r2SCAN shifted to the HSE06 gap run on Li4MoO5 (#2) finished: photon energy hν at the 1 per micron onset of direct absorption = 4.32 eV, calculated absorption edge offset above Eg = 0.12 eV, photon energy hν at the 10 per micron onset of direct absorption = 4.55 eV, direct-transition absorption coefficient α(589 nm) = 0.00 per μm, ideal solar cell efficiency η (thickness L = 0.5 μm, direct absorption) = 0.0 %
r2SCAN shifted to the HSE06 gap run on NdSmO2Se (#156) (remark: 4f levels left out) finished: photon energy hν at the 1 per micron onset of direct absorption = 4.08 eV, calculated absorption edge offset above Eg = 0.96 eV, photon energy hν at the 10 per micron onset of direct absorption = 4.62 eV, direct-transition absorption coefficient α(589 nm) = 0.00 per μm, ideal solar cell efficiency η (thickness L = 0.5 μm, direct absorption) = 0.1 %
r2SCAN+U+rVV10 shifted to the HSE06 gap run on CsTlFe2Cl8 (C2/m) finished: photon energy hν at the 1 per micron onset of direct absorption = 3.42 eV, calculated absorption edge offset above Eg = 0.07 eV, photon energy hν at the 10 per micron onset of direct absorption = 3.56 eV, direct-transition absorption coefficient α(589 nm) = 0.00 per μm, ideal solar cell efficiency η (thickness L = 0.5 μm, direct absorption) = 1.6 %
r2SCAN shifted to the HSE06 gap run on Y3MnGaS7 (#173) finished: photon energy hν at the 1 per micron onset of direct absorption = 2.94 eV, calculated absorption edge offset above Eg = 0.13 eV, photon energy hν at the 10 per micron onset of direct absorption = 3.65 eV, direct-transition absorption coefficient α(589 nm) = 0.00 per μm, ideal solar cell efficiency η (thickness L = 0.5 μm, direct absorption) = 5.0 %
r2SCAN shifted to the HSE06 gap run on Pb5Zr3Ti2O15 (Cmm2) finished: photon energy hν at the 1 per micron onset of direct absorption = 4.21 eV, calculated absorption edge offset above Eg = 0.84 eV, photon energy hν at the 10 per micron onset of direct absorption = 4.55 eV, direct-transition absorption coefficient α(589 nm) = 0.00 per μm, ideal solar cell efficiency η (thickness L = 0.5 μm, direct absorption) = 0.0 %
r2SCAN shifted to the HSE06 gap run on Cs2NiH4 (#139) finished: photon energy hν at the 1 per micron onset of direct absorption = 2.89 eV, calculated absorption edge offset above Eg = 0.15 eV, photon energy hν at the 10 per micron onset of direct absorption = 3.55 eV, direct-transition absorption coefficient α(589 nm) = 0.00 per μm, ideal solar cell efficiency η (thickness L = 0.5 μm, direct absorption) = 5.5 %
r2SCAN shifted to the HSE06 gap run on Li4BeH6 (#9) finished: photon energy hν at the 1 per micron onset of direct absorption = 5.96 eV, calculated absorption edge offset above Eg = 0.29 eV, photon energy hν at the 10 per micron onset of direct absorption = 6.13 eV, direct-transition absorption coefficient α(589 nm) = 0.00 per μm, ideal solar cell efficiency η (thickness L = 0.5 μm, direct absorption) = 0.0 %
r2SCAN shifted to the HSE06 gap run on BaLaCuCmO5 (#65) finished: photon energy hν at the 1 per micron onset of direct absorption = 3.71 eV, calculated absorption edge offset above Eg = 0.41 eV, photon energy hν at the 10 per micron onset of direct absorption = 4.16 eV, direct-transition absorption coefficient α(589 nm) = 0.00 per μm, ideal solar cell efficiency η (thickness L = 0.5 μm, direct absorption) = 0.4 %
r2SCAN+rVV10 shifted to the HSE06 gap run on K2LaCl5 (Pnma) finished: photon energy hν at the 1 per micron onset of direct absorption = 6.39 eV, calculated absorption edge offset above Eg = 0.12 eV, photon energy hν at the 10 per micron onset of direct absorption = 6.54 eV, direct-transition absorption coefficient α(589 nm) = 0.00 per μm, ideal solar cell efficiency η (thickness L = 0.5 μm, direct absorption) = 0.0 %
r2SCAN shifted to the HSE06 gap run on Rb2NaAmF6 (I4/m) finished: photon energy hν at the 1 per micron onset of direct absorption = 7.61 eV, calculated absorption edge offset above Eg = 4.00 eV, photon energy hν at the 10 per micron onset of direct absorption = 7.70 eV, direct-transition absorption coefficient α(589 nm) = 0.00 per μm, ideal solar cell efficiency η (thickness L = 0.5 μm, direct absorption) = 0.1 %
r2SCAN shifted to the HSE06 gap run on Cs2ZnSiO4 (#36) finished: photon energy hν at the 1 per micron onset of direct absorption = 5.77 eV, calculated absorption edge offset above Eg = 0.59 eV, photon energy hν at the 10 per micron onset of direct absorption = 6.64 eV, direct-transition absorption coefficient α(589 nm) = 0.00 per μm, ideal solar cell efficiency η (thickness L = 0.5 μm, direct absorption) = 0.0 %
r2SCAN+rVV10 shifted to the HSE06 gap run on C23H40N2O5 (P1) finished: photon energy hν at the 1 per micron onset of direct absorption = 5.10 eV, calculated absorption edge offset above Eg = 0.16 eV, photon energy hν at the 10 per micron onset of direct absorption = 5.26 eV, direct-transition absorption coefficient α(589 nm) = 0.00 per μm, ideal solar cell efficiency η (thickness L = 0.5 μm, direct absorption) = 0.0 %